Simulation summary

DFT (PBE) run on KInTe2 [I4/mcm] finished: net moment = 0.00 μB/atom
DFT (PBE) run on NaLiAu2P2 [P-3m1] finished: net moment = 0.00 μB/atom
rev-vdW-DF2 run on ordered AuI0.75Cl0.25 [Pmm2] finished: net moment = 0.00 μB/atom
optB86b-vdW run on Bi2MoO5Br2 [Amm2] finished: net moment = 0.00 μB/atom
DFT (r2SCAN) run on CrMoSb2O6 [R3] finished: net moment = 0.00 μB/atom
hybrid DFT (HSE06) run on RaB2O3F2 [P31m] finished: net moment = 0.00 μB/atom
DFT (PBE) run on Ti3Ir [Pm-3m] finished: net moment = 0.00 μB/atom
DFT (r2SCAN) run on EuAlH5 [Immm] finished: net moment = 1.00 μB/atom